Calculated properties

Within r2SCAN with HSE06 band edges, WN on diamond(001) (remark: this method failed its lab check) is found to have an electron barrier of 3.50 eV and a hole barrier of 1.80 eV.
an YPt3(111)/strontium chloride (111) Schottky contact was studied in r2SCAN+rVV10 with HSE06 band edges (remark: this method failed a lab check: a barrier's change between two metals on one substrate), where its electron barrier equals 2.41 eV and its hole barrier equals 4.23 eV.
a Mo3B2(201)/cubic germanium telluride (110) Schottky contact was studied in r2SCAN+rVV10 with HSE06 band edges (remark: this method failed a lab check: a barrier's change between two metals on one substrate), where its electron barrier equals 0.49 eV and its hole barrier equals -0.21 eV.
Within r2SCAN+rVV10 with HSE06 band edges, a CaAg(111)/gallium telluride (20-1) Schottky contact (remark: this method failed a lab check: a barrier's change between two metals on one substrate) is found to have an electron barrier of 0.48 eV and a hole barrier of 1.17 eV.
Sc3In on Ge(001) was studied in r2SCAN with HSE06 band edges (remark: this method failed its lab check), where its electron barrier equals 0.30 eV and its hole barrier equals 0.36 eV.
a trichromium silicide (100)/zinc diselenide (100) Schottky contact was studied in r2SCAN+rVV10 with HSE06 band edges (remark: this method failed a lab check: a barrier's change between two metals on one substrate), where its electron barrier equals 1.44 eV and its hole barrier equals 0.22 eV.
the Si3Ge–a-Si0.6Hf0.4O1.71N0.19 interface was studied in r2SCAN with hybrid band edges (remark: a learned potential made the glass; this method failed its lab check), where its electron barrier equals 2.358 eV and its hole barrier equals 3.893 eV.
Within r2SCAN with hybrid band edges, amorphous Mg0.6Hf0.4O1.4 on Si3Ge (remark: a learned potential made the glass; this method failed its lab check) is found to have an electron barrier of 2.168 eV and a hole barrier of 3.132 eV.
Within r2SCAN with HSE06 band edges, MnSb on H-terminated diamond(111) (remark: this method failed its lab check) is found to have an electron barrier of 4.82 eV and a hole barrier of 0.48 eV.
Within r2SCAN with HSE06 band edges, the Cr3Ga/zinc oxide (0001) interface (remark: this method failed its lab check) is found to have an electron barrier of -1.21 eV and a hole barrier of 3.71 eV.
NbC on GaN(000-1) was studied in r2SCAN with HSE06 band edges (remark: this method failed its lab check), where its electron barrier equals 0.94 eV and its hole barrier equals 2.21 eV.
Within r2SCAN+rVV10 with HSE06 band edges, silver(110)/α-In2Se3 monolayer (tetrahedral indium down) (remark: this method failed a lab check: a barrier's change between two contacts, against spectra) is found to have an electron barrier of 0.099 eV and a hole barrier of 1.438 eV.
Within r2SCAN+rVV10 with HSE06 band edges, an erbium arsenide (100)/potassium niobate (100) Schottky contact (remark: this method failed a lab check: a barrier's change between two metals on one substrate; 4f levels left out) is found to have an electron barrier of -0.02 eV and a hole barrier of 3.31 eV.
Within r2SCAN+rVV10 with HSE06 band edges, titanium nitride (100)/antimonene monolayer (remark: this method failed a lab check: a barrier's change between two contacts, against spectra) is found to have an electron barrier of 0.272 eV and a hole barrier of 1.197 eV.
Within r2SCAN with HSE06 band edges, the Zr3Si2/H-terminated diamond(001) interface (remark: this method failed its lab check) is found to have an electron barrier of 4.49 eV and a hole barrier of 0.81 eV.
Within r2SCAN with hybrid band edges, the silicon–a-Nb0.6Ta0.4O2.5 interface (remark: a learned potential made the glass; this method failed its lab check) is found to have an electron barrier of 0.249 eV and a hole barrier of 3.689 eV.